| Compound | Symmetry | System | Theory | Band gap of the bands used, in HSE06 with spin-orbit coupling [eV] |
|---|---|---|---|---|
| orthorhombic Ba3In2S4Te2 | #44 | temperature: 900, bands: hse06, carriers: holes, doping: 19 | r2SCAN's bands fitted to HSE06's (with spin-orbit coupling) | 2.20 |
| chalcopyrite silver gallium disulfide | - | - | r2SCAN's bands fitted to HSE06's (with spin-orbit coupling) | 2.24 |
| CaCo2O4 | Pnma | - | r2SCAN's bands fitted to HSE06's (with spin-orbit coupling) | 3.55 |
| monoclinic Mo2O9Zn3 | #11 | - | r2SCAN's bands fitted to HSE06's (with spin-orbit coupling) | 4.50 |